Calculated properties

CoZrNi2Si4 in Pmm2 was studied in PET-OMat-S (machine-learned potential) (remark: doubtful: it relaxed to a cell whose proportions differ from the given one's by over 8%), where its shear modulus (Hill average) equals 52.44 GPa, its Young's modulus (Hill average) equals 141.4 GPa, its Poisson's ratio (Hill average) equals 0.348, its longitudinal speed of sound in a polycrystal equals 6.110 km/s, its transverse speed of sound in a polycrystal equals 2.948 km/s and its elastic Debye temperature equals 418.9 K.
Within DFT (PBEsol), TiVGe in I4/mmm (+2.25% [100]/[001] shear strain) is found to have a density of states within about 0.2 eV of the Fermi level of 0.580 states/eV per atom, an energy relative to the unstrained cell of 1.928 meV/atom and a shear stress of 1.878 GPa.
Au3In2 in P-3m1 (+0.8% (10-10) biaxial strain) was studied in hybrid DFT (HSE06), where its calculated band gap equals 0.0 eV.
Within hybrid DFT (HSE06), CaIn2O4 in Fd-3m is found to have a calculated smallest direct gap of 3.577 eV, a shear modulus (Hill average) of 43.78 GPa, a Young's modulus (Hill average) of 118.9 GPa, an elastic constant C11 of 172.0 GPa, an elastic constant C12 of 122.5 GPa and an elastic constant C44 of 64.13 GPa. When CaIn2O4 (Pnma) is measured, the band gap is 3.2 eV (powder, approximate, RuO2-loaded photocatalyst).
Within rev-vdW-DF2, SnO in Pnma (on the lattice of PbO) is found to have a calculated band gap of 1.3 eV. In experiments on unstrained SnO (P4/nmm), the band gap is 0.7 eV (indirect, approximate).
Within DFT (r2SCAN), KClF6 in R-3m (under biaxial strain of +1.6% in the (11-20) plane, other dimensions fixed) is found to have a calculated smallest direct gap of 3.405 eV.
CdMoN2 in P6_3mc (under uniaxial strain of -1.5% in the [0001] direction) was studied in DFT (r2SCAN), where its mean transverse strain equals 0.239 %.
Within DFT (r2SCAN), Ti3Co3NiPtAl2 in Cm is found to have a magnetic moment of 0.5 μB/atom.